DFT results

Within TASK on r²SCAN geometries, InGaZnO4 (R3m) with W on 11.1% of the In sites (1.4×10²¹ cm⁻³) (crystal with Ga and Zn in separate layers, periodic array of neutral dopants, at the undoped r2SCAN lattice, site symmetry m, no spin-orbit coupling) (remark: the same calculation in HSE06 missed its lab check; dopant states pin the Fermi level, so the carrier count is an estimate) is found to have a Fermi level above the valence band edge of 3.188 eV and a rise of the absorption edge of 0.522 eV.
The reaction Si-H* + HfCp2Me2 → Si-Me* + HfH(C5H5)2Me (HfCp2Me2 = bis(cyclopentadienyl)dimethylhafnium) on Si(100)-(2×1), with one H on each dimer atom (1.18 nm² cell) was studied in rev-vdW-DF2//r²SCAN+rVV10 (remark: not checked against measurements), where its reaction energy (from the separated reactants to the adsorbed products) equals -0.65 eV, its reaction energy (from the separated reactants to the separated products) equals -0.18 eV and its desorption energy of the gaseous product equals 0.47 eV.
The reaction Cl* + BuSH → SBu* + HCl (BuSH = butanethiol) on surface-chlorinated (-111)-oriented monoclinic HfO2 carrying 2.3 terminally bound and 6.9 bridge-bonded Cl per nm² (surface cell area 1.31 nm²) was studied in optB88-vdW//r²SCAN+rVV10 (remark: r2SCAN+rVV10 missed its lab check on barriers; includes the strain of a crowded layer), where its activation barrier (from the adsorbed state) equals 1.74 eV and its transition-state energy (relative to the separated reactants) equals 1.10 eV.
Interstitial C in alpha-Al2O3 (R-3c) (charge +4, atom: Al with 5 O at 1.70 to 2.01 Å and 1 C at 2.18 Å, 2.2 Å from the defect) was studied in PBEsol ΔSCF on r²SCAN geometries (remark: such values missed their lab check, which had only other elements; metastable, as the same atoms form a lower defect), where its core-level Al 2p binding-energy shift (relative to the perfect crystal) equals 2.20 eV.
Within DD-r²SCAN, the O–H complex (O_{i}–H_{i}) in monoclinic GaInO4Zn (P2/m) (cations ordered, energetically most favourable configuration at each charge) (remark: not checked against measurements) is found to have a lowest principal value of the elastic dipole (positive if it expands the crystal) (charge -1, Fermi level at the valence band top) of 9.8 eV, a middle principal value of the elastic dipole (positive if it expands the crystal) (charge -1, Fermi level at the valence band top) of 18.3 eV and a highest principal value of the elastic dipole (positive if it expands the crystal) (charge -1, Fermi level at the valence band top) of 21.0 eV.
single Li atom on freestanding pristine monolayer 1T-HfS2 was studied in HSE06+rVV10 on r²SCAN+rVV10 geometries (remark: the same calculation in r2SCAN+rVV10 missed its lab check), where its binding energy (at its deepest site, against the free atom, positive if bound) equals 2.75 eV.
AlClI3(ads) → AlClI2(ads) + I(ads) on Al-terminated Al3Ti(110) was studied in harmonic transition-state theory on RPBE//rev-vdW-DF2 (remark: a bond is so stretched that an adsorbate may be little more than its pieces; further bonds break past the saddle), where its log10 of the forward rate constant in s⁻¹ (200 °C) equals 12.2, its log10 of the forward rate constant in s⁻¹ (300 °C) equals 12.2 and its log10 of the forward rate constant in s⁻¹ (400 °C) equals 12.2.
dissociative electron attachment to gas-phase SnBr3I yielding SnBr2I⁻ + Br was studied in ωB97M-V//ωB97X-D3(BJ) (remark: not checked against measurements), where its thermochemical threshold energy at 0 K equals -1.12 eV.
the product complex of the gas-phase reaction Si(CH3)2(N(CH3)2)2 + SiH(OSiH3)3 → SiH(CH3)2(N(CH3)2) + Si(OSiH3)3(N(CH3)2) (singlet; second reactant: a molecular model of a hydride; surface modeled: silica) was studied in ωB97X-D3(BJ), where its entropy at 298 K and 1 bar relative to the separated reactants equals -185.7 J/(mol K) and its total Hirshfeld charge on the first reactant's atoms equals 0.07 e.
Within r²SCAN+rVV10, (allyl)(cyclopentadienyl)palladium adsorbed on bare Cu(111) (coverage 1.14 per nm², intact) (remark: partly dissociated, with a bond stretched by over 18%) is found to have a net Bader charge on the adsorbate of -0.44 e and a work function change on adsorption of -1.00 eV.
an unsupported (110) nanosheet comprising 12 cationic layers of t-Hf0.5Zr0.5O2 (P42/nmc) (Miller indices referred to a 3.6 × 3.6 × 5.2 Å cell, alternating Hf and Zr planes, clean surface) was studied in r²SCAN+rVV10 (remark: this method missed its lab check; it may have no barrier to the lower form; only metastable), where its change from the bulk in the spacing between cation layers 7 and 8 (counted from the face with the higher vacuum level) equals 0.2 %, its change from the bulk in the spacing between cation layers 8 and 9 (counted from the face with the higher vacuum level) equals 1.4 %, its change from the bulk in the spacing between cation layers 9 and 10 (counted from the face with the higher vacuum level) equals 2.0 %, its change from the bulk in the spacing between cation layers 10 and 11 (counted from the face with the higher vacuum level) equals 4.8 % and its change from the bulk in the spacing between cation layers 11 and 12 (counted from the face with the higher vacuum level) equals 5.2 %.
Within B2GP-PLYP-D3(BJ)//ωB97X-D3(BJ), dissociative ionization of gaseous WF2Cl2 into WFCl2 + F⁺ + 2 e⁻ by electron impact (remark: not checked against measurements) is found to have a thermochemical threshold energy at 0 K of 22.40 eV.
Migration of the F_{O}–V_{O} pair in OZn (path: the lowest for long-range travel within one plane, charge +1) was studied in DFT (PBEsol) (remark: a rival form or path lies close; not checked against measurements), where its migration volume (positive if pressure raises the barrier) equals 12.1 Å³, its slope of the migration barrier with tensile biaxial strain in the (001) plane equals -90 meV/%, its slope of the migration barrier with tensile strain under uniaxial stress along [100] (minimum over orientations) equals -39 meV/% and its slope of the migration barrier with tensile strain under uniaxial stress along [100] (maximum over orientations) equals -12 meV/%.
the gas-phase dissociation FeCpH → FeCp + H was studied in PBE0-D3(BJ)//ωB97X-D3(BJ) (remark: not checked against measurements; a ground state's spin is unsure), where its bond dissociation energy at 0 K equals 3.01 eV.
Within r²SCAN+rVV10, a free-standing (-111) film of 2 cation layers cut from monoclinic (P21/c) ZrO2 (with 4 H2O taken up on each face per 44 Å² cell) (remark: not checked against measurements) is found to have a surface stress along the cell's 6.76 Å edge (positive if tensile) of 1.39 N/m, a surface stress perpendicular to the cell's 6.76 Å edge (positive if tensile) of 1.48 N/m and a magnitude of the shear surface stress along the cell's 6.76 Å edge of 0.16 N/m.
Within TASK on r²SCAN geometries, the P63mc phase of GaN incorporating 1.2×10²¹ O atoms per cm³ in place of 2.78% of its N atoms (neutral dopants on a regular lattice, r2SCAN cell of the dopant-free crystal, SOC off) (remark: not checked against measurements) is found to have a shift of the valence band edge on doping (aligned at the host's cores) of -0.056 eV, a spectral weight kept by the valence band edge of 95 %, a share of the valence band edge on O of 0.4 %, a shift of the conduction band edge on doping (aligned at the host's cores) of -0.207 eV, a spectral weight kept by the conduction band edge of 97 % and a share of the conduction band edge on O of 2.3 %.
the gas-phase dissociative ionization e⁻ + MgEtCl → MgCl + C2H5⁺ + 2 e⁻ was studied in r²SCAN-D4//ωB97X-D3(BJ) (remark: not checked against measurements), where its thermochemical threshold energy at 0 K equals 10.39 eV.
a shorted ferroelectric capacitor with P4mm KNbO3(001) meeting the terminal Co plane of CoAl(001) at both interfaces (17 cation planes with KO outermost, CoAl (structure type CsCl) strained to the film's in-plane cell, sharp-interface monodomain model) was studied in PBEsol on r²SCAN+rVV10 geometries (remark: the same calculation in HSE06 missed its lab check; sensitive to spin; carriers spilled into the film in r2SCAN+rVV10, so barriers and fields reflect a pinned band edge, not the interface), where its electron barrier (interface that the polarization points away from) equals 0.48 eV, its electron barrier (interface that the polarization points toward) equals -0.17 eV, its hole barrier (interface that the polarization points away from) equals 1.07 eV and its hole barrier (interface that the polarization points toward) equals 1.71 eV.
Within HSE06 (partly with r²SCAN force constants) + T-matrix and Boltzmann transport, Ni on Ga's site in wurtzite GaN (P63mc) (neutral, 3 unpaired electrons, 1e20 defects/cm³, averaged over directions) (remark: the same calculation in r2SCAN missed its lab check; leaves out scattering by the defect's spin or reorientation) is found to have a lattice thermal conductivity at 200 K of 368 W/(m K), a lattice thermal conductivity at 400 K of 160 W/(m K) and a lattice thermal conductivity at 600 K of 101 W/(m K).
the isolated neutral Rh–Ag diatomic system (lowest electronic state identified) was studied in scalar-relativistic r²SCAN, where its energy of the next electron configuration found above the lowest (1.6 Å apart) equals 0.22 eV, its energy of the next electron configuration found above the lowest (1.8 Å apart) equals 0.07 eV, its energy of the next electron configuration found above the lowest (2 Å apart) equals 0.15 eV, its energy of the next electron configuration found above the lowest (2.2 Å apart) equals 0.17 eV and its energy of the next electron configuration found above the lowest (2.4 Å apart) equals 0.16 eV.
the gas-phase reaction Mo(C2H4)(CO)5 → Mo(C2H4)(CO)4 + CO was studied in PBE0-D3(BJ), where its Mo-C distance to the leaving ligand in the reactant equals 2.044 Å, its total Wiberg-Mayer bond order to the leaving ligand equals 0.79, its relaxed force constant of the bond that breaks equals 214 N/m, its Bader charge on the leaving ligand in the reactant equals -0.23 e and its electronic dissociation energy to unrelaxed fragments equals 189 kJ/mol.
Within HSE06 hybrid DFT, interstitial Zn in diamond-cubic Ge (Fd-3m) (in its lowest form at each charge) is found to have an isotropic principal value of the elastic dipole (positive if it expands the crystal) (charge +2, Fermi level at the valence band top) of 7.6 eV.
Within scalar-relativistic ωB97M-V, the isolated neutral Os–Pt diatomic system (lowest state found, classical two-body scattering using the repulsive portion of V(R), COM collision energy) (remark: not checked against measurements) is found to have a momentum-transfer cross section (at 100 eV) of 5.31 Å², a momentum-transfer cross section (at 300 eV) of 3.66 Å², a momentum-transfer cross section (at 1000 eV) of 2.23 Å² and a momentum-transfer cross section (at 3000 eV) of 1.32 Å².
Within transition-state theory on rev-vdW-DF2//r²SCAN+rVV10, the reaction MoO2Br* + H2 → MoHOBr(OH)* on amorphous SiO2 at 4.1 OH per nm² with surface O-MoO2Br* formed via O-H* + MoO2Br2 → O-MoO2Br* + HBr (surface cell area 1.45 nm², p = 10 Pa) (remark: not checked against measurements; a lower path may exist; one patch of a glass that a learned potential made; the slab has a lower form; with estimated vibrations) is found to have a log10 of the rate constant of the reaction from the adsorbed state in s⁻¹ (250 °C) of -3.7.